HSE06 on r2SCAN geometries gives an O atom (bonded to 1 In, 1 Ga and 1 Zn; 2.80 Å from the defect) at interstitial H (charge -1; as H on metal; nearest metals Ga at 1.6 Å, In at 2.9 Å, Zn at 2.9 Å, In at 3.1 Å and Zn at 3.1 Å) in amorphous InGaZnO4 of low density (4.75 g/cm³) (remark: such values missed their lab check; a learned potential made the glass; the structure isn't a minimum in HSE06; usually not the lowest form at this charge; includes a lasting rearrangement of the glass) a ¹⁷O quadrupolar coupling constant C_Q of 5.45 MHz.